r2SCAN+rVV10 gives the P21/c monoclinic phase of Hf₀.₅Zr₀.₅O₂ with Be dopants at 3.12% of cation sites and charge-neutralizing O vacancies at 1.56% of sites (clamped to the polar phase's (111) plane at +2% biaxial strain, in its own lowest orientation, one quasi-random Zr16Hf15BeO63 cell) a Born effective charge Z* of Be (average) of 2.01 e, a Born effective charge Z* of Hf (average) of 5.17 e, a Born effective charge Z* of Zr (average) of 5.23 e and a Born effective charge Z* of O (average) of -2.59 e.